Na2MgCl4 (Pbam) / DFT (r2SCAN) / root-mean-square displacement of Na along one axis at 298 K 0.162 Å / root-mean-square displacement of Mg along one axis at 298 K 0.121 Å / root-mean-square displacement of Cl along one axis at 298 K 0.127 Å
CoBa$_2$TeO$_6$ (Fm$\bar{3}$m) / r²SCAN+U / root-mean-square displacement of Ba along one axis at 298 K 0.073 Å / root-mean-square displacement of Co along one axis at 298 K 0.073 Å / root-mean-square displacement of Te along one axis at 298 K 0.053 Å / root-mean-square displacement of O along one axis at 298 K 0.087 Å
rock-salt SnAs / DFT (r2SCAN) / root-mean-square displacement of Sn along one axis at 298 K 0.099 Å / root-mean-square displacement of As along one axis at 298 K 0.090 Å
GaO (P4$_1$2$_1$2) / DFT (r2SCAN) / root-mean-square displacement of Ga along one axis at 298 K 0.082 Å / root-mean-square displacement of O along one axis at 298 K 0.103 Å
β-GaO$_2$H (Pmn2$_1$) / DFT (r2SCAN) / root-mean-square displacement of Ga along one axis at 298 K 0.061 Å / root-mean-square displacement of O along one axis at 298 K 0.067 Å / root-mean-square displacement of H along one axis at 298 K 0.121 Å
Cs2AgI3 (Pnma) / r²SCAN+rVV10 / root-mean-square displacement of Cs along one axis at 298 K 0.188 Å / root-mean-square displacement of Ag along one axis at 298 K 0.205 Å / root-mean-square displacement of I along one axis at 298 K 0.182 Å
Mn$_2$CoSr$_4$O$_9$ (P1) / r²SCAN+U / root-mean-square displacement of Sr along one axis at 298 K 0.080 Å / root-mean-square displacement of Co along one axis at 298 K 0.105 Å / root-mean-square displacement of Mn along one axis at 298 K 0.061 Å / root-mean-square displacement of O along one axis at 298 K 0.089 Å
NbBa$_3$KO$_6$ (R$\bar{3}$c) / DFT (r2SCAN) / root-mean-square displacement of K along one axis at 298 K 0.110 Å / root-mean-square displacement of Ba along one axis at 298 K 0.091 Å / root-mean-square displacement of Nb along one axis at 298 K 0.068 Å / root-mean-square displacement of O along one axis at 298 K 0.095 Å
LaGaSe2 (Cm) / r²SCAN+rVV10 / root-mean-square displacement of La along one axis at 298 K 0.082 Å / root-mean-square displacement of Ga along one axis at 298 K 0.113 Å / root-mean-square displacement of Se along one axis at 298 K 0.089 Å
MnSrBaO$_4$ (I4mm) / r²SCAN+U / root-mean-square displacement of Ba along one axis at 298 K 0.067 Å / root-mean-square displacement of Sr along one axis at 298 K 0.075 Å / root-mean-square displacement of Mn along one axis at 298 K 0.056 Å / root-mean-square displacement of O along one axis at 298 K 0.079 Å
IrBa$_2$O$_5$ (Pnma) / DFT (r2SCAN) / root-mean-square displacement of Ba along one axis at 298 K 0.090 Å / root-mean-square displacement of Ir along one axis at 298 K 0.063 Å / root-mean-square displacement of O along one axis at 298 K 0.102 Å
CoTiO3 (R-3) / r²SCAN+U / root-mean-square displacement of Co along one axis at 298 K 0.070 Å / root-mean-square displacement of Ti along one axis at 298 K 0.064 Å / root-mean-square displacement of O along one axis at 298 K 0.073 Å
Al$_2$GaN$_3$ (Cm) / DFT (r2SCAN) / root-mean-square displacement of Ga along one axis at 298 K 0.056 Å / root-mean-square displacement of Al along one axis at 298 K 0.056 Å / root-mean-square displacement of N along one axis at 298 K 0.059 Å
V$_2$Cs$_3$Br$_9$ (P6$_3$/mmc) / r²SCAN+U+rVV10 / root-mean-square displacement of Cs along one axis at 298 K 0.165 Å / root-mean-square displacement of V along one axis at 298 K 0.131 Å / root-mean-square displacement of Br along one axis at 298 K 0.152 Å
VTe (P4/nmm) / r²SCAN+rVV10 / root-mean-square displacement of V along one axis at 298 K 0.100 Å / root-mean-square displacement of Te along one axis at 298 K 0.106 Å
antiperovskite Mn3ZnN (Pm-3m) / DFT (r2SCAN) / root-mean-square displacement of Mn along one axis at 298 K 0.074 Å / root-mean-square displacement of Zn along one axis at 298 K 0.081 Å / root-mean-square displacement of N along one axis at 298 K 0.067 Å
AlPO$_4$·2H$_2$O (P2$_1$/c) / DFT (r2SCAN) / root-mean-square displacement of Al along one axis at 298 K 0.071 Å / root-mean-square displacement of H along one axis at 298 K 0.166 Å / root-mean-square displacement of P along one axis at 298 K 0.064 Å / root-mean-square displacement of O along one axis at 298 K 0.101 Å
β-Ag2Te (P21/c) / DFT (r2SCAN) / root-mean-square displacement of Ag along one axis at 298 K 0.161 Å / root-mean-square displacement of Te along one axis at 298 K 0.121 Å
Fe$_6$MnGe$_6$ (P6/mmm) / DFT (r2SCAN) / root-mean-square displacement of Mn along one axis at 298 K 0.136 Å / root-mean-square displacement of Fe along one axis at 298 K 0.067 Å / root-mean-square displacement of Ge along one axis at 298 K 0.077 Å
BaGeB$_2$O$_6$ (R$\bar{3}$) / DFT (r2SCAN) / root-mean-square displacement of Ba along one axis at 298 K 0.089 Å / root-mean-square displacement of Ge along one axis at 298 K 0.066 Å / root-mean-square displacement of B along one axis at 298 K 0.073 Å / root-mean-square displacement of O along one axis at 298 K 0.088 Å
GdLiP$_4$O$_{12}$ (C2/c) / DFT (r2SCAN) / root-mean-square displacement of Li along one axis at 298 K 0.114 Å / root-mean-square displacement of Gd along one axis at 298 K 0.075 Å / root-mean-square displacement of P along one axis at 298 K 0.076 Å / root-mean-square displacement of O along one axis at 298 K 0.101 Å
ordered Sr$_{0.5}$Ca$_{0.5}$SnO$_3$ (Pmn2$_1$) / DFT (r2SCAN) / root-mean-square displacement of Sr along one axis at 298 K 0.078 Å / root-mean-square displacement of Ca along one axis at 298 K 0.085 Å / root-mean-square displacement of Sn along one axis at 298 K 0.053 Å / root-mean-square displacement of O along one axis at 298 K 0.084 Å
MoCrGa$_2$O$_6$ (C2/c) / r²SCAN+U / root-mean-square displacement of Ga along one axis at 298 K 0.065 Å / root-mean-square displacement of Cr along one axis at 298 K 0.059 Å / root-mean-square displacement of Mo along one axis at 298 K 0.058 Å / root-mean-square displacement of O along one axis at 298 K 0.075 Å
Ag$_5$LaBa$_2$S$_6$ (C2/m) / DFT (r2SCAN) / root-mean-square displacement of Ag along one axis at 298 K 0.147 Å / root-mean-square displacement of Ba along one axis at 298 K 0.105 Å / root-mean-square displacement of La along one axis at 298 K 0.090 Å / root-mean-square displacement of S along one axis at 298 K 0.105 Å